Simulation summary

When Ta on Hf's site next to interstitial H in monoclinic HfO2 [P21/c] (charge -1, spin 1/2, about C1 symmetry, nucleus: H with 1 Ta at 1.79 Å and 1 Hf at 2.18 Å, part of the defect, 1.79 Å from the atom with the most spin) is calculated with r²SCAN on HSE06 geometries, the isotropic hyperfine constant a of the ¹H nucleus is -25.7 MHz, the ¹H anisotropic hyperfine constant b (A∥ = a + 2b) is 7.06 MHz and the integrated spin magnetization in the atom's Voronoi volume is 0.002 electrons.